{"formula": "Cs2Ga2TeS3", "sg": "Cm", "xc": "r2SCAN+rVV10 shifted to the HSE06 gap", "n (E ∥ b, λ = 589 nm)": 2.06, "refractive index at 589 nm in a direction 21° from the a axis": 2.20, "refractive index n for 589 nm light polarised at 13° to the c axis": 2.25}
{"formula": "CaLaPdAg", "sg": "F-43m", "xc": "r²SCAN", "shear modulus [GPa]": 20.5, "tensile modulus [GPa]": 55.1, "Poisson's ratio σ": 0.35, "mass per unit volume [g cm⁻³]": 6.61, "hydrostatic bulk modulus [GPa]": 59.4, "universal elastic anisotropy index": 0.01}
{"formula": "Ca3Pt9B2As", "sg": "P-3m1", "xc": "r²SCAN", "volume per atom [Å³/atom]": 17.1}
{"formula": "Re2SCl12", "sg": "P21/m", "xc": "r2SCAN+rVV10", "5d-projected electron count per Re site in the occupied bands": 5.0, "occupied Re 5d band center relative to the valence band maximum [eV]": -3.37, "3p-projected electron count per S site in the occupied bands": 2.6, "occupied S 3p band center relative to the valence band maximum [eV]": -7.13, "3p-projected electron count per Cl site in the occupied bands": 5.2, "occupied Cl 3p band center relative to the valence band maximum [eV]": -3.18}
{"formula": "BaSmFe2O5", "sg": "P4/mmm", "xc": "r2SCAN+U", "ΔE to next VB (same spin) [eV]": 1.52}
{"formula": "Cu2Au4ZnIn", "sg": "R-3m", "xc": "r²SCAN", "unscreened Drude plasma frequency ħω_p [eV]": 8.13, "lowest bare plasma energy over all polarisations [eV]": 7.64, "Q_LSP (−ε′/ε″) at 633 nm": 2.9, "αs (opaque sample) [%]": 19, "visible light transmittance of a 10 nm film [%]": 48, "bandwidth of hyperbolic dispersion [eV]": 0.00}
{"formula": "C24H22Cl2N4O6", "sg": "P-1", "xc": "r2SCAN+rVV10", "44 component of the elastic stiffness tensor in Voigt notation [GPa]": 9.1, "55 component of the elastic stiffness tensor in Voigt notation [GPa]": 7.3, "66 component of the elastic stiffness tensor in Voigt notation [GPa]": 7.9, "14 component of the elastic stiffness tensor in Voigt notation [GPa]": -0.1, "15 component of the elastic stiffness tensor in Voigt notation [GPa]": -3.0, "16 component of the elastic stiffness tensor in Voigt notation [GPa]": -2.0}
{"formula": "Mn2Rh4GaAl", "sg": "P4/mmm", "xc": "r²SCAN", "volume per atom [Å³/atom]": 13.6}
{"formula": "CaLaRh2Al4", "sg": "Amm2", "xc": "r²SCAN", "44 component of the elastic stiffness tensor in Voigt notation [GPa]": 31.2, "55 component of the elastic stiffness tensor in Voigt notation [GPa]": 40.5, "66 component of the elastic stiffness tensor in Voigt notation [GPa]": 71.1}
{"formula": "Sc4InBiO", "sg": "Cmcm", "xc": "r²SCAN", "saturation magnetization [T]": 0.14, "spin polarization ratio at the Fermi level [%]": 25}
{"formula": "lithium azide", "sg": "C2/m", "xc": "r²SCAN", "44 component of the elastic stiffness tensor in Voigt notation [GPa]": 3.3, "55 component of the elastic stiffness tensor in Voigt notation [GPa]": 24.7, "66 component of the elastic stiffness tensor in Voigt notation [GPa]": 21.7, "15 component of the elastic stiffness tensor in Voigt notation [GPa]": 10.3, "25 component of the elastic stiffness tensor in Voigt notation [GPa]": 2.6, "35 component of the elastic stiffness tensor in Voigt notation [GPa]": 29.0}
{"formula": "La3ZnO", "sg": "Cmcm", "xc": "r2SCAN+rVV10", "ωp [eV]": 2.88, "Fermi velocity vF (rms) [×10⁵ m/s]": 3.45, "ρλ [×10⁻¹⁶ Ω m²]": 21.2, "minimum plasma frequency [eV]": 2.59, "maximum Drude plasma frequency [eV]": 3.23, "best-axis ρλ [×10⁻¹⁶ Ω m²]": 17.2}